When a free-standing 0.76 nm diameter [2-1-10] nanowire of Pt2Al3 in P-3m1 (12 atoms per repeat, as Al7Pt5) is calculated with RPBE on rescaled r2SCAN geometries, the density of states at the Fermi level is 0.500 states/(eV atom).
When a freestanding (0001) thin film (t = 1.3 nm) of TaN in P-6m2, no. 187 (9 atomic layers thick, Ta-terminated top and bottom, top side covered with 6.7 ordered Cl adatoms per nm²) is calculated with PBEsol + non-self-consistent spin-orbit coupling on rescaled r2SCAN geometries (remark: a slightly lower magnetic state may exist), the density of states at the Fermi level (per atom of the conductor) is 0.213 states/(eV atom).